Compound, Symmetry, Method, Formation energy per atom [eV/atom], measured
Tl3La10I4, P31m, r2SCAN meta-GGA, -0.78, -
strontium yttrium tantalate (Sr2YTaO6), R-3, HSE06 hybrid DFT, -3.27, -
Al2Cr4VC3, R-3m, r2SCAN meta-GGA, -0.19, -
AgTl2BSe4, P-1, r²SCAN+rVV10, -0.25, -
Zn5CuLa2, Amm2, DFT (PBE), -0.31, -
TiSiF6, R-3, r²SCAN+U, -3.41, -
MgSr2TeO6, P2_1/c, DFT (PBE), -2.27, -
C2NS2Cl3, P-1, r²SCAN+D4, 0.00, -
Mo2SrO7, C2, r2SCAN meta-GGA, -2.41, -
ordered K0.5Na0.5TaO3, R3, r2SCAN meta-GGA, -2.86, -
BiYBr6, C2/m, r²SCAN+D4, -1.49, -
Pt2Lu, Fd-3m, r2SCAN meta-GGA, -1.14, -
EuCa3N2H2, C2/m, r2SCAN meta-GGA, -0.88, -
Sn2RbIF4, Amm2, HSE06 hybrid DFT, -2.12, -
Pd2TmSi2, I4/mmm, DFT (PBE), -0.91, -
PdCu2TlO4, I4/mmm, HSE06+D3, -0.56, -
Mn2PrNaO6, Pmn2_1, r2SCAN meta-GGA, -2.46, -
germanium diphosphide (GeP2), P-42_1m, DFT-LDA, -0.01, -
AlAuTi, F-43m, r2SCAN meta-GGA, -0.51, -
antimony pentoxide (Sb2O5), C2/c, r2SCAN meta-GGA, -1.22, Sb2O5 (cubic): formation enthalpy = -1007.5 kJ/mol (298 K)
Sr4SbI5, Cmmm, r²SCAN+rVV10, -1.79, -
Cr2CdTe4, Fd-3m, r²SCANh, -0.56, -
Al2Sc, I4_1/amd, r2SCAN meta-GGA, -0.45, Al2Sc (Fd-3m): formation enthalpy = -141.6 kJ/mol (reaction calorimetry)
Mn2ZnSe3, Imm2, r2SCAN meta-GGA, -0.90, -